Computed values

Within HSE06 (partly with r2SCAN force constants) + T-matrix and Boltzmann transport, a Rh-for-Si substitution in zincblende Ge0.5Si0.5 (ordered model, neutral, 1 unpaired electron, 1e20 defects/cm³) (remark: the same calculation in r2SCAN missed its lab check; leaves out scattering by the defect's spin or reorientation; rough, as its electronic state depends on the k-points; the real, disordered material conducts heat much less well) is found to have a lattice thermal conductivity at 300 K (free paths limited by boundaries to 20 nm) of 7.37 W/(m K), a lattice thermal conductivity at 300 K (free paths limited by boundaries to 100 nm) of 13.6 W/(m K) and a lattice thermal conductivity at 300 K (free paths limited by boundaries to 1000 nm) of 18.8 W/(m K).
Within RPBE, a single W adatom on the Al(111) surface alloy with 25 at.% Ag in the outermost layer (remark: not checked against measurements; the adatom is metastable, as it's lower once it enters or rearranges the surface; functionals disagree on its spin; the added element's arrangement is assumed) is found to have a hopping diffusion barrier in the easiest direction of 0.327 eV and a barrier for exchange with a surface atom of 0.333 eV.
the gas-phase reaction LaCp2(vinyl) → LaCp2 + vinyl was studied in a collision-limit estimate on CCSD(T)//PBE0-D3(BJ) (remark: not checked against measurements; a large T1 diagnostic), where its log10 of an upper bound on the high-pressure rate constant in s⁻¹ (200 °C) equals -17.4, its log10 of an upper bound on the high-pressure rate constant in s⁻¹ (300 °C) equals -10.9 and its log10 of an upper bound on the high-pressure rate constant in s⁻¹ (400 °C) equals -6.4.
Within RPBE on r2SCAN+rVV10 geometries, a shorted capacitor of polar (Pca21) ZrO2 (001) between Al(110) electrodes (8 cation planes thick, fcc Al strained to fit the film, abrupt single-domain model, polarization counted from cubic fluorite, polarized from bottom to top, with one O moved from the film's outermost layer into the electrode at the top interface, one per 80 Å², neutral cell) (remark: the same calculation in r2SCAN+rVV10 missed its lab check; the electrode is strained by up to 6.5%; an electrode reconstructed) is found to have an energy to move that O into the electrode of 0.32 eV.
Within rev-vdW-DF2, the band of the Ge-H stretch of GeH bonded to three Ge (2 modes per cell) at the reacting site after the step B2H6(g) → BH3* + BH3(g) (at two bonded surface atoms (bare Ge and bare Ge)) on (110)-oriented germanium with hydrogen surface termination outside the reaction site (1.4 nm² cell) (remark: the product may have lower forms) is found to have a mean length of the stretching bonds of 1.560 Å.
Within LAK ΔSCF on r2SCAN geometries, a Zn atom (neighbours O at 1.90, 1.91, 1.92 and 2.33 Å; nearest metal Zn at 2.76 Å; 2.14 Å from the defect) at an O vacancy (charge +2; the missing O was bonded to 1 Ga and 3 Zn; nearest metals Zn at 2.0 Å, Zn at 2.1 Å, Zn at 2.1 Å, Ga at 2.5 Å and Zn at 3.2 Å) in amorphous In-Ga-Zn oxide (In:Ga:Zn = 1:3:6) (remark: not checked against measurements; a learned potential made the glass; without the cell's charged background, about 0.2 eV higher per unit of positive charge) is found to have a core-level Zn 2p binding-energy shift (relative to its element's mean in the defect-free film) of 0.08 eV.
Within DFT (r2SCAN), an O atom (bonded to 1 In and 2 Ga; 3.93 Å from the defect) at an O vacancy holding one H (charge -1; as H on metal; the missing O was bonded to 3 In; nearest metals In at 1.9 Å, In at 2.2 Å, In at 2.2 Å, Zn at 3.5 Å and Zn at 3.5 Å) in non-crystalline In–Ga–Zn oxide with [In]:[Ga]:[Zn] = 3:1:2 (remark: not checked against measurements; a learned potential made the glass; it may ionize in a larger cell; metals trap two of the electrons, and in HSE06 such forms are almost never as stable as charge +1; includes a lasting rearrangement of the glass; without the cell's charged background, about 0.2 eV higher per unit of positive charge; with the core hole its sign may differ) is found to have an initial-state O 1s binding-energy shift (relative to its element's mean in the defect-free film) of 0.61 eV and an initial-state O 1s binding-energy shift (relative to the same atom without the defect) of -0.13 eV.
gaseous SiCl3(O2CH) (name: trichloro(formato)silane) was studied in binary-encounter-Bethe (BEB) theory on G0W0 levels//ωB97X-D3(BJ) (remark: not checked against measurements), where its total electron-impact ionization cross section at 12 eV equals 0.0130 Å², its total electron-impact ionization cross section at 15 eV equals 1.39 Å², its total electron-impact ionization cross section at 20 eV equals 5.07 Å², its total electron-impact ionization cross section at 30 eV equals 10.6 Å², its total electron-impact ionization cross section at 50 eV equals 15.5 Å² and its total electron-impact ionization cross section at 70 eV equals 16.7 Å².
Within DFT (r2SCAN), an O atom (bonded to 2 Ga and 1 Zn at 1.85 to 2.02 Å) in a-Ga-Zn-O (cation ratio Ga:Zn = 1:2) (defect-free, quenched sample 5) (remark: such values missed their lab check; a learned potential made the glass) is found to have a quadrupole coupling C_Q of ¹⁷O of -4.13 MHz and a field-gradient asymmetry η of 0.76.
the H-decorated V_O near the interface of Al-doped HfO2/SiO2 on Si(001) (0.5 Å into the amorphous SiO2 from interface 2, the first interface of SiO2 with HfO2) was studied in DFT (r2SCAN) (remark: one site in one model; includes a wider rearrangement of the stack; not checked against measurements), where its passivation reaction energy (negative if exothermic) exchanging atoms with H2 molecules (Fermi level at mid-gap of Si) equals -0.03 eV.
gaseous GeCl4(py) (name: tetrachloro(pyridine)germanium) was studied in binary-encounter-Bethe (BEB) theory on Hartree-Fock orbitals with an ωB97M-V threshold (remark: this method missed its lab check), where its peak total electron-impact ionization cross section equals 26.0 Å².
Within HSE06 on r2SCAN geometries, an H atom (neighbours Zn at 1.68 Å (which has 3 O), Zn at 1.70 Å (3 O); nearest O at 2.52 and 2.62 Å) at an O vacancy with one H 3.4 Å away (charge 0; as H on metal; the missing O was bonded to 1 Ga and 3 Zn; the metals nearest to the vacant site are Ga at 1.6 Å, Zn at 1.9 Å, Zn at 2.4 Å, Zn at 2.5 Å and Zn at 3.3 Å) in amorphous Ga-Zn oxide (Ga:Zn = 1:5) (remark: a learned potential made the glass; the structure isn't a minimum in HSE06; this form is never the stable one in HSE06) is found to have a net s spin on the atom (in its PAW sphere) of 0.001 electrons.
Within r2SCAN+rVV10, a shorted capacitor of polar (Pca21) Hf0.5Zr0.5O2 (001) on Ti-ended TiN(111) and under Nb-ended NbN(111) (8 cation planes thick, ordered alloy, rock-salt TiN and rock-salt NbN strained to fit the film, abrupt single-domain model, polarization counted from cubic fluorite, at the bottom electrode) (remark: this method missed its lab check; an electrode reconstructed; includes any change in the interface's bonding) is found to have an effective screening length of 0.044 Å.
the aqueous conversion of [VO(C6H5O2)2(H2O)2]⁺ (distorted octahedral, singlet, ligand bound by 2 phenolic O and 1 phenolic OH, protonated at coordinated phenolic O and phenolic O) to [VO(C6H5O2)(C6H6O2)(OH)(H2O)2]⁺ (octahedral, singlet, ligand bound by 1 phenolic O and 1 phenolic OH, protonated at coordinated phenolic O and phenolic O ×2) (balanced by liquid water; ligand, in any protonation state: catecholate) was studied in ωB97M-V/SMD//B3LYP-D4 with no outer waters (remark: not checked against measurements), where its standard Gibbs energy change at 25 °C equals 25.1 kJ/mol.
the reaction Ti(N(CH3)2)2Cl2* → Ti(CH3NCH2)(N(CH3)2)Cl2* + H* on Si-terminated C54-TiSi2(111) precovered with 17.6 Ti per nm² (1.36 nm² cell) was studied in rev-vdW-DF2 (remark: this method missed its lab check on clean surfaces' barriers; the program warned about an electronic state; an adsorbed state may be short-lived; it may split as it lands), where its activation barrier from the adsorbed reactant equals 0.42 eV.
An N atom (in a molecule with no bond to the surface; bonded to H and 2 C; accepting an H bond from O) of intact adsorbed HNEt2 on OH-terminated α-cristobalite SiO2(101) bearing 4.9 single Si–OH groups per square nanometer (coverage 0.61 per nm²) was studied in PBEsol ΔSCF on r2SCAN+rVV10 geometries (remark: not checked against measurements; at best metastable, as a reacted form is lower), where its core-level N 1s binding-energy shift (relative to N bonded to H and 2 C in gaseous HNEt2) equals 0.75 eV.
The Sr-Sr pair (Sr_Hf–Sr_Hf) in ordered Hf0.5Zr0.5O2 (Pc, monoclinic) (polar orthorhombic phase, Hf and Zr in alternate (001) planes, charge -1, spin 1/2, about C1 symmetry, nucleus: Sr with 8 O at 2.22 to 2.70 Å, part of the defect, 2.28 Å from the atom with the most spin) was studied in DD-PBE0 on HSE06 geometries (remark: this charge is never the stable one), where its net spin on the atom (in its Voronoi cell) equals 0.025 electrons.
atomic Cl adsorbed on Ru/Si-terminated CsCl-type RuSi(110) precovered with 16.5 Ru per nm² (0.97 nm² cell) was studied in rev-vdW-DF2 (remark: this method missed its lab check on clean surfaces; the surface itself rearranges; the program warned about an electronic state), where its adsorption energy (negative if bound) equals -4.20 eV and its change in adsorption energy from the clean surface (positive if weaker) equals -1.15 eV.
INT3 of Si-N bond cleavage in the SiF3-N(CH3)2 cluster model of SiCN by H3PO4 in aqueous solution (3 further explicit waters, etchant at 1 mol/L, associative path; at this point: adduct) was studied in B3LYP-D4/C-PCM, where its Si-N distance (bond to the leaving group) equals 1.982 Å.
P on Si's site with added H near the interface of nitrided SiO2 on the polar faces of 4H-SiC (3.3 Å into the 4H-SiC from interface 1, the Si face, (0001), of 4H-SiC against nitrided SiO2) was studied in HISS (remark: one site in one model; the passivant doesn't stay bonded at the defect; its depth differs with its charge; not checked against measurements), where its binding energy (positive if bound) relative to a free H atom (Fermi level at the VBM of 4H-SiC) equals 1.80 eV.
Within PBEsol on HSE06 geometries, the F-Mg pair (F_i–Mg_Si) in 4H-SiC (P63mc, hexagonal) (4H polytype, charge 0, spin 1/2, on the quasi-cubic site of Si, about Cs symmetry, nucleus: C with 4 Si at 1.87 to 1.90 Å, 2.8 Å from the atom with the most spin, mean of 2 alike) is found to have an isotropic ¹³C hyperfine coupling a of 8.87 MHz, an axial ¹³C hyperfine coupling b (A∥ = a + 2b) of 5.89 MHz and a net spin on the atom (in its Voronoi cell) of 0.053 electrons.
Within PBEsol ΔSCF on r2SCAN+rVV10 geometries, a C atom (bonded to H and 2 C) of intact adsorbed HfCp2Me2 on clean Ru(0001) (coverage 0.99 per nm²) (remark: not checked against measurements; partly dissociated, with a bond stretched by over 18%) is found to have a core-level C 1s binding-energy shift (relative to C bonded to H, 2 C and Hf in gaseous HfCp2Me2, after adding the adsorbate-free surface's work function) of -0.81 eV.
an originally bare m-WO3(001) slab with 3.7 S atoms/nm² substituted on O sites (1.08 nm² cell) was studied in rev-vdW-DF2//r2SCAN+rVV10, where its shift of the vacuum level from the unmodified surface (against the potential deep in the slab) equals -0.80 eV.
the reaction Al(CH3CH(CH2)CH3)2* → Al(CH3CH(CH2)CH3)* + CH3CH(CH2)CH3* on Al/Cu-terminated η2-CuAl(001) (axes b < c < a) was studied in harmonic transition-state theory on optB88-vdW//rev-vdW-DF2 (remark: the same calculation in rev-vdW-DF2 missed its lab check on barriers), where its log10 of the forward rate constant in s⁻¹ (200 °C) equals 10.6, its log10 of the forward rate constant in s⁻¹ (300 °C) equals 11.0, its log10 of the forward rate constant in s⁻¹ (400 °C) equals 11.3 and its log10 of the backward rate constant in s⁻¹ (300 °C, per site at unit coverages) equals 7.7.